DFT results

formula & system & theory & remark & result \\
\hline
gaseous InMe2(dmp) & name: (3-dimethylaminopropyl)dimethylindium (DADI) & r²SCAN-D4//ωB97X-D3(BJ) & not checked against measurements; the ion is at best metastable; a dipole-bound anion wouldn't show in this basis & EA_ad (rearranged anion structure) -0.26 eV \\
gaseous V(NMe2)3 & name: tris(dimethylamido)vanadium & B2GP-PLYP-D3(BJ)//ωB97X-D3(BJ) & not checked against measurements & adiabatic electron affinity Eea 0.48 eV; vertical detachment energy (VDE) of the anion 1.08 eV \\
gaseous AsMe(SMe) & name: (methanethiolato)(methyl)arsenic & ωB97M-V//ωB97X-D3(BJ) & not checked against measurements & adiabatic electron affinity Eea 1.13 eV \\
gaseous ZrClI & name: chloroiodozirconium & CCSD(T)//ωB97X-D3(BJ) & not checked against measurements; a ground state's spin is unsure & adiabatic electron affinity Eea 1.66 eV \\
gaseous CF2Cl2 & name: dichlorodifluoromethane & r²SCAN-D4//ωB97X-D3(BJ) & not checked against measurements & EA_ad (anion greatly elongated) 0.91 eV; anion VDE (highly stretched anion) 2.96 eV \\
gaseous Mo(NtBu)Br2 & name: dibromo(tert-butylimido)molybdenum & PBE0-D3(BJ)//ωB97X-D3(BJ) & not checked against measurements; a ground state's spin is unsure & adiabatic electron affinity Eea 1.58 eV; vertical detachment energy (VDE) of the anion 2.24 eV \\
gaseous Si(allyl)F3 & name: (allyl)trifluorosilane & ωB97M-V//ωB97X-D3(BJ) & not checked against measurements; the ion is at best metastable & adiabatic electron affinity Eea -0.72 eV; vertical detachment energy (VDE) of the anion 2.46 eV \\
gaseous Hf(OH) & name: hydroxohafnium & PBE0-D3(BJ)//ωB97X-D3(BJ) & not checked against measurements; more diffuse functions might bind the anion more; the ion is at best metastable & adiabatic electron affinity Eea 0.08 eV \\
gaseous OCH3 & name: methoxy radical & ωB97M-V//ωB97X-D3(BJ) & - & adiabatic electron affinity Eea 1.46 eV \\
gaseous CH2FCH=CH2 & name: 3-fluoropropene & ωB97M-V//ωB97X-D3(BJ) & not checked against measurements; the ion is at best metastable & AEA to a weakly bound anionic complex of fragments -0.24 eV; negative-ion vertical detachment energy (ion made up of loosely held fragments) 3.31 eV \\
gaseous ZnEt(OMe) & name: ethyl(methoxo)zinc & ωB97M-V//ωB97X-D3(BJ) & not checked against measurements; the ion is at best metastable & adiabatic electron affinity Eea -0.13 eV; vertical detachment energy (VDE) of the anion 0.71 eV \\
gaseous AlH(OH)2 & name: hydridodihydroxoaluminium & B2GP-PLYP-D3(BJ)//ωB97X-D3(BJ) & not checked against measurements; the ion is at best metastable & adiabatic electron affinity Eea -0.10 eV; vertical detachment energy (VDE) of the anion 0.78 eV \\
gaseous SiHCl2 & name: dichlorosilyl radical & PBE0-D3(BJ)//ωB97X-D3(BJ) & this method's mean absolute error is over its lab check's limit & adiabatic electron affinity Eea 2.22 eV \\
gaseous AlMe(AsH3) & name: (arsine)(methyl)aluminium & r²SCAN-D4//ωB97X-D3(BJ) & not checked against measurements; more diffuse functions might bind the anion more; the ion is at best metastable & adiabatic electron affinity Eea 0.44 eV; vertical detachment energy (VDE) of the anion 0.56 eV \\
gaseous Hf(NEt2)2 & name: bis(diethylamido)hafnium & r²SCAN-D4//ωB97X-D3(BJ) & not checked against measurements; more diffuse functions might bind the anion more & adiabatic electron affinity Eea 0.37 eV; vertical detachment energy (VDE) of the anion 0.33 eV \\
gaseous TeOF2 & name: difluorooxotellurium & PBE0-D3(BJ)//ωB97X-D3(BJ) & this method's mean absolute error is over its lab check's limit & adiabatic electron affinity Eea 2.13 eV \\